Calculated properties

In–Sb bond oxidation in InCl<sub>2</sub>(H<sub>2</sub>O)-SbH<sub>2</sub> (InSb cluster model) by aqueous H<sub>2</sub>O<sub>2</sub>, pathway other than the lowest located, oxidation via two or more elementary steps, 3 additional waters treated explicitly, 1 molar etchant by r2SCAN-D4/SMD//B3LYP-D4 (remark: this method missed its lab check; the vibrations don't confirm a saddle; the metal has fewer neighbors than in many solids, so may react far more easily than its film; the metal may hold too few waters; ωB97M-V's barriers on metals are below measured ones) → Gibbs energy of activation at 25 °C taken as the largest increase from the reactants or any preceding minimum 59.0 kJ/mol
PCH<sub>3</sub> adsorbed on the Al/Cu-terminated (101) surface of θ-CuAl<sub>2</sub> by r2SCAN+rVV10//rev-vdW-DF2 (remark: the same calculation in rev-vdW-DF2 missed its lab check) → ΔE<sub>form</sub> with CH<sub>4</sub>, PH<sub>3</sub> and H<sub>2</sub> gases as the energy reference -0.44 eV
clean anatase TiO<sub>2</sub>(001) with 1.6 O/nm² exchanged for S, lateral cell area of 1.28 nm² by r2SCAN+rVV10 (remark: the starting surface has a lower form) → initial mean Bader charge of surface Ti later bonded to 1 added S 2.29 e, mean net atomic charge (Bader) after modification, surface Ti with 1 added S neighbors 2.22 e, ⟨d(Ti–O)⟩ of the intact back bonds before modification for surface Ti bonded to 1 of the added S atoms 1.941 Å, post-modification average Ti–O back-bond distance (unbroken bonds) at surface Ti sites with 1 added S 1.914 Å
α-cristobalite SiO2(101) with 4.9 single silanols per nm², band of the bend of OH bonded to Si (the higher in wavenumber of 2 such; one mode per cell) at the reacting site before the step O-Hf(C5H5)2Cl* + H2O → O-Hf(C5H5)2(OH)* + HCl (earlier: HfCp2Cl2 binds at O-H and loses Cl as HCl), 1.6 nm² cell by rev-vdW-DF2 (remark: such values missed their lab check in r2SCAN+rVV10) → harm. freq. 1003 cm-1
bare Si<sub>0.5</sub>Ge<sub>0.5</sub>(100) in the p(2×2) buckled-dimer reconstruction, surface Si atom (bonded to 2 Ge, and to O and Ru of the adsorbate; 0.1 Å below the adsorbate-free surface's top heavy atom) beside reacted RuO4 (split into ORu (on Ge and Si), 2 × O (on Ge and Si) and O (on Si)), adsorbed at an areal density of 0.82/nm² by r2SCAN+rVV10 (remark: one random arrangement of the alloy; other products may be lower) → minimum bond distance r<sub>min</sub>(Si–Ge) 2.60 Å, longest Si–Ge bond 2.66 Å, Si–O bond length to the adsorbate 1.66 Å, Si–Ru bond length to the adsorbate 2.23 Å
gas-phase reaction [Zn(OMe)2]2 → 2 Zn(OMe)2 by a collision-limit estimate on ωB97M(2)//PBE0-D3(BJ) (remark: not checked against measurements) → log10 k<sub>∞</sub> (s⁻¹), upper bound, 200 °C 0.0, log10 k<sub>∞</sub> (s⁻¹), upper bound, 300 °C 3.3, log10 k<sub>∞</sub> (s⁻¹), upper bound, 400 °C 5.6
gas-phase dissociative ionization e⁻ + ScCl2(OtBu) → ScCl(OtBu)⁺ + Cl + 2 e⁻ by PBE0-D3(BJ)//ωB97X-D3(BJ) (remark: not checked against measurements) → minimum energy thermochemically required for the reaction at 0 K 11.36 eV
w-aluminium nitride, (Ti<sub>Al</sub> + Sc<sub>Al</sub>) complex, lowest formation energy configuration for each q by r²SCAN (remark: not checked against measurements) → V<sub>rel</sub> (q = 0) 11.4 Å3, slope of the defect formation energy versus biaxial strain in the (001) plane (tensile positive) for charge state 0 -332 meV/%, lowest slope of formation energy vs. tensile strain among defect orientations, uniaxial stress along [100], charge 0 -131 meV/%, rate of change of the formation energy with uniaxial-stress tensile strain along [100], q = 0, highest value over orientations -112 meV/%
monoclinic zirconium oxide [No. 14], (N<sub>O</sub> + Ga<sub>Zr</sub>) complex, charge +3, spin 1/2, on the O site with 3 Zr at a mean 2.09 Å, about C1 symmetry, nucleus: Zr with 7 O at 2.07 to 2.31 Å, 3.26 Å from the atom with the most spin by HSE (remark: the isotropic part is numerically unsure by about 3 MHz; the isotropic part lacks core polarization) → a<sub>iso</sub>(⁹¹Zr) -17.4 MHz
(2×1)-reconstructed Si(100) surface with each dimer atom capped by a single H, gain peak (mostly the Si-H stretch of SiH bonded to three Si) in the infrared difference spectrum (after less before, reacting groups only, field normal to the surface, 20 cm-1 line width) of the step Si-H* + Ru(EtCp)(dmpd) → Si-Ru(EtCp)* + Hdmpd (dmpd = 2,4-dimethylpentadienyl), lateral cell size 1.2 nm² by r2SCAN+rVV10 (remark: not checked against measurements; the product may have lower forms) → height-matched single-line IR intensity gained per simulation cell 42 km/mol
amorphous In-Ga-Zn oxide (In:Ga:Zn = 1:3:2), In atom (bonded to 6 O; to 5 O without the defect; 2.98 Å from the defect) at interstitial H (charge +1; as a hydroxyl; nearest metals Ga at 2.4 Å, Zn at 2.6 Å, In at 3.0 Å, Ga at 3.1 Å and Zn at 3.3 Å) by r²SCAN (remark: not checked against measurements; a learned potential made the glass; without the cell's charged background, about 0.2 eV higher per unit of positive charge; with the core hole its sign may differ) → In 1s XPS binding energy shift (initial-state approximation) referenced to the mean of all In sites in the defect-free film 0.18 eV, defect-induced initial-state shift in the In 1s binding energy of the same atom -0.05 eV
bixbyite indium sesquioxide, (N<sub>O</sub> + Mg<sub>In</sub>) complex, lowest formation energy configuration for each q by HSE (remark: the supercell may bias an open shell's anisotropy; not checked against measurements) → CTL (+2/+1) referenced to the valence band edge, cell volume changed hydrostatically by -1.5% 1.857 eV, CTL (+2/+1) referenced to the valence band edge, cell volume changed hydrostatically by +1.5% 2.006 eV, (+2/+1) transition level above the valence band maximum under -2% biaxial (001) in-plane strain, for the lowest-energy orientation 1.799 eV, (+2/+1) transition level above the valence band maximum under +2% biaxial (001) in-plane strain, for the lowest-energy orientation 1.994 eV, Fermi level above E<sub>V</sub> at which the stable charge state changes between +2 and +1, for the lowest-energy defect orientation at -1% strain under uniaxial stress along [110] 1.893 eV, Fermi level above E<sub>V</sub> at which the stable charge state changes between +2 and +1, for the lowest-energy defect orientation at +1% strain under uniaxial stress along [110] 1.948 eV
TiSi2 [Fddd], free-standing 3.09 nm thick (010) film, with a the shortest axis and c the longest, 45 atomic layers, both faces Si-terminated and cut 0.72 Å above the next Ti layer by r²SCAN (remark: not checked against measurements) → E − E<sub>bulk</sub> per atom at 0 K 0.108 eV per atom, excess energy per unit nominal surface area at 0 K 1.92 J/m2
ZB indium(III) phosphide, (Si<sub>In</sub> + Mg<sub>In</sub>) complex, charge 0, Cs symmetry, local vibrational mode: the 2nd highest of 12 found about its light atoms by HSE06 at r2SCAN's lattice (remark: further local modes may be missing) → harmonic vibrational frequency (64-site supercell, single k-point) 417 cm-1
gas-phase dissociative electron attachment e⁻ + NiCl2(OMe2) → NiCl(OMe2)⁻ (as loosely held pieces) + Cl by CCSD(T)//ωB97X-D3(BJ) (remark: not checked against measurements; a ground state's spin is unsure; an electronic state is unsure) → minimum energy thermochemically required for the reaction at 0 K 3.25 eV
PtAl<sub>2</sub> (platinum dialuminide) [No. 225], freestanding (110) thin film (t = 1.88 nm), number of atomic layers: 9, T: 300 K, transport axis: [001] by r²SCAN (remark: not checked against measurements) → Sharvin conductance per unit width 18.1 G₀/nm, area-normalized ballistic conductance 0.745 ×10¹⁵ S/m², conductance per unit cross section relative to bulk in the ballistic limit 0.809, σ/σ<sub>bulk</sub> (same constant τ) 0.589
beryllium-doped HfO<sub>2</sub>, antipolar orthorhombic phase (Pbca), 3.12% of cation sites doped, 1.56% of oxygen sites vacant as compensation, in-plane cell vectors of the polar phase's (111) plane scaled by +2% biaxial strain, own orientation of lowest energy, one special quasi-random Hf<sub>31</sub>BeO<sub>63</sub> cell by r2SCAN+rVV10 → average Bader charge per Be atom 1.76 e, average Bader charge per Hf atom 2.73 e, average Bader charge per O atom -1.37 e
protonolysis reaction MoO<sub>2</sub>Cl<sub>2</sub>(g) + HBr(g) → MoO<sub>2</sub>BrCl(g) + HCl(g) by transition-state theory with Eckart tunneling on r2SCAN-D4//ωB97X-D3(BJ) (remark: the same calculation in ωB97M-V missed its lab check on rates) → log10(k<sub>∞</sub>/cm³ molecule⁻¹ s⁻¹) at 100 °C -19.2, log10(k<sub>∞</sub>/cm³ molecule⁻¹ s⁻¹) at 200 °C -18.0, log10(k<sub>∞</sub>/cm³ molecule⁻¹ s⁻¹) at 300 °C -17.2, log10(k<sub>∞</sub>/cm³ molecule⁻¹ s⁻¹) at 400 °C -16.5
LiNbO3-type lithium metatantalate, Au<sub>Ta</sub> by r²SCAN → QTAIM charge of the Au atom with the defect in the -4 charge state 0.46 e
β-Ga<sub>2</sub>O<sub>3</sub>(010) fluorinated to 2.9 terminal F and 8.7 bridging F per nm², etch step *GaF2 + HCl(g) → *GaF2-Cl + H (on 1 O) (HCl splitting its H-Cl bond), at a site with one Ga that starts bonded to F at 1.75, F at 1.99, O at 1.87, O at 1.87 and O at 2.05 Å, 1.37 nm² cell by r2SCAN+rVV10 (remark: the surface is metastable, as it has a lower form; charges from the smooth valence density) → transition-state Bader charge summed over all atoms of the incoming gas 0.02 e, total Bader charge of the gas-derived atoms in the adsorbed product state 0.10 e
the reaction Mo(NH2)(CO)5* → Mo(NH2)(CO)4* + CO* on Mo/N-terminated β-Mo2N(001) by RPBE//rev-vdW-DF2 (remark: this method puts whole depositions too far uphill; a ligand is bound by another atom than usual) → ΔE of reaction with adsorbates at infinite separation -1.57 eV
Os (osmium) [No. 194], In diffusion by exchange with a vacancy, replacing osmium, with an osmium-site vacancy as its partner by r²SCAN (remark: this method missed its lab check on differences between solutes) → activation energy of diffusion with equilibrium vacancies 5.82 eV, E<sub>a</sub> for diffusion at constant c<sub>v</sub> 2.55 eV
RhSi [Pnma], Sb migration by the interstitial mechanism, axes b < a < c by RPBE on r2SCAN geometries (remark: not checked against measurements) → migration barrier E<sub>m</sub> (∥ [010]) 2.39 eV, E<sub>m</sub> in the (100) plane 2.52 eV, migration energy for three-dimensional diffusion 2.70 eV, formation energy of the highest transition state for Sb migration, referenced to bulk Sb 5.86 eV
HfZrO4 [Pc], La on Zr's site next to Si on Hf's site, polar orthorhombic phase, Hf and Zr in alternate (001) planes, charge 0, spin 1/2, about C1 symmetry, nucleus: Zr with 7 O at 2.03 to 2.41 Å, 2.05 Å from the atom with the most spin by r2SCAN on HSE06 geometries (remark: a lower, rearranged state exists; the isotropic part lacks core polarization; in a test radical the isotropic part was over 25% off the all-electron value) → axial hyperfine parameter b of ⁹¹Zr (defined by A∥ = a + 2b) -0.63 MHz
a-Ga-Zn-O (cation ratio Ga:Zn = 1:2), Zn atom (neighbours O at 1.93, 2.18 and 2.36 Å; H at 1.53 Å; nearest metal Zn at 2.83 Å; 1.53 Å from the defect) at an O vacancy holding two H (charge 0; as two H on metals; the missing O was bonded to 1 Ga and 3 Zn; nearest metals Ga at 1.8 Å, Zn at 2.1 Å, Zn at 2.2 Å, Zn at 3.1 Å and Zn at 3.2 Å) by LAK on r2SCAN geometries (remark: such values missed their lab check; a learned potential made the glass; includes a lasting rearrangement of the glass) → ⁶⁷Zn quadrupole coupling C_Q (eQV_zz/h) -52.6 MHz, electric-field-gradient (EFG) asymmetry η 0.80
amorphous InGaZnO_x (In/Ga/Zn molar ratio 2/1/1), H atom (neighbours In at 1.77 Å (which has 4 O), In at 2.30 Å (4 O); nearest O at 2.49 and 2.51 Å) at an O vacancy with one H 2.6 Å away (charge -1; as H on metal; the missing O was bonded to 2 In and 2 Zn; the metals nearest to the vacant site are Zn at 1.6 Å, In at 1.9 Å, In at 2.1 Å, Zn at 2.5 Å and Zn at 3.5 Å) by LAK on r2SCAN geometries (remark: such values missed their lab check, which had only other elements; a learned potential made the glass; metals trap two of the electrons, and in HSE06 such forms are almost never as stable as charge +1) → C_Q (e²qQ/h) of ²H 0.065 MHz, electric-field-gradient (EFG) asymmetry η 0.06
amorphous In-Ga-Zn oxide (In:Ga:Zn = 1:2:1), O atom (bonded to 2 Ga and 1 Zn; 3.42 Å from the defect) at an O vacancy holding one H (charge +1; as H on metal; the missing O was bonded to 2 In and 1 Ga; nearest metals Ga at 1.9 Å, In at 2.3 Å, In at 2.3 Å, Zn at 3.0 Å and In at 3.7 Å) by LAK on r2SCAN geometries (remark: such values missed their lab check; a learned potential made the glass) → ¹⁷O quadrupolar coupling constant C_Q 4.37 MHz
Nb self-diffusion along the Σ5 (210)[001] symmetric tilt grain boundary in bcc Nb by GGA-PBEsol (remark: the same calculation in r2SCAN missed its lab check) → E<sub>m</sub> of the Nb vacancy along [001] 0.63 eV, E<sub>m</sub> of the Nb vacancy along [1-20] 1.48 eV, Nb SIA migration energy along [001] 0.02 eV
bilayer of MoSiGeN4 (N-Ge-N-Mo-N-Si-N from the bottom) on MoSi2N4 in AbBcBbA BcCaCcB stacking, stacking sequence read from the bottom up, capital letters denote anions, lattice-matched by strain by r2SCAN+rVV10 (remark: not checked against measurements) → VBM at Γ relative to the vacuum level above -4.668 eV, layer 1 character of the valence-band maximum (bottom layer = 1) 99 %, layer 2 character of the valence-band maximum (bottom layer = 1) 1 %, conduction band minimum at K relative to the top vacuum level -3.679 eV, wavefunction weight on layer 1 from the bottom at the conduction band edge E<sub>c</sub> 0.00 %, wavefunction weight on layer 2 from the bottom at the conduction band edge E<sub>c</sub> 100 %
CH<sub>3</sub>CH<sub>2</sub>I* dissociation to CH<sub>2</sub>CH<sub>2</sub>I* and H* on the Ir(111) surface at a Cp precoverage of 1.9 nm⁻², simulation cell of 1.61 nm² in the surface plane by RPBE//rev-vdW-DF2 (remark: the layer has a lower arrangement that the search missed; the clean surface's cell may differ in width; further bonds break past the saddle) → change in apparent activation energy relative to the clean surface, both measured from the gas phase 0.48 eV
wurtzite GaN with Be on 12.5% of the cation sites and Ti on 12.5% of the cation sites, stress-free, one quasi-random Ga36Be6Ti6N48 cell, lowest unconstrained path found for polarization reversal in 48 formula units by GGA-PBEsol (remark: not checked against measurements) → ferroelectric switching barrier 86.4 meV per formula unit
hexagonal lanthanum(III) oxide, Fe<sub>La</sub>, charge +3, spin 2, about C1 symmetry, nucleus: La with 7 O at 2.32 to 2.79 Å, 3.44 Å from the atom with the most spin by DD-PBE0 on HSE06 geometries (remark: hardly checked against measurements for such a metal; this charge is never the stable one; a lower, rearranged state exists; the isotropic part lacks core polarization) → isotropic HFCC for lanthanum-139 11.0 MHz, axial component T of the ¹³⁹La A-tensor (A∥ = a<sub>iso</sub> + 2T) 1.89 MHz